ZrPt6Ag (P4/mmm)
functional: r²SCAN
formation energy per atom: -0.59 eV atom⁻¹

CsB₃S₅ (No. 1)
functional: HSE
ρ: 2.487 g/cc
average nearest-neighbor distance: 2.008 Å
unit-cell edge length a: 5.488 Å
lattice parameter b: 6.073 Å
unit cell dimension c: 7.137 Å
mean bond length between the Cs site and its 16 nearest neighbours: 3.950 Å

manganese iron germanide MnFeGe (No. 59), at 6 GPa
functional: rev-vdW-DF2+SOC
net magnetization: 1.59 Bohr magnetons per atom

ordered Ga₀.₅Al₀.₅P (No. 156), -1% biaxial strain in the (0001) plane
functional: GFN1-xTB (tight binding)
elastic strain energy: 2.172 meV/atom
mean in-plane stress (negative in compression): -1.625 GPa

vanadium oxide VO₂ (No. 225)
functional: GGA-PBEsol
mean density of states in a window of roughly ±0.2 eV centred on EF: 0.660 states/eV per atom
mean magnitude of the group velocity on the Fermi surface: 1.449 10⁵ m/s
spin polarization near EF: 100 %
G_Hill: 114.7 GPa
E_Hill: 303.5 GPa
second-order elastic constant C11: 600.5 GPa

iron palladium selenide FePdSe₄ (No. 12), spins up-up-down
functional: rev-vdW-DF2
net magnetization: 0.06 Bohr magnetons per atom

NbIr (P4/mmm), +2% uniaxial strain along [001]
functional: GGA-PBEsol
remark: doubtful
elastic strain energy: 5.597 meV/atom

RhAgP2O8 (C2/m)
functional: GGA-PBEsol
net magnetization: 0.00 Bohr magnetons per atom

Si2H4O2SSe (Pc), at 3 GPa
functional: rVV10
remark: doubtful
electron band mass: 0.87 m_e

half-Heusler MgPtSn
functional: rVV10
remark: without LO-TO splitting
highest Γ-point phonon frequency: 219 cm⁻¹

RuCu3Al5 (I-4m2)
functional: PET-OMat-S (machine-learned potential)
atomic volume: 15.7 Å³/atom

In₂Al₄N₅As (No. 156)
functional: PET-OMat-S (machine-learned potential)
remark: without LO-TO splitting
highest Γ-point phonon frequency: 751 cm⁻¹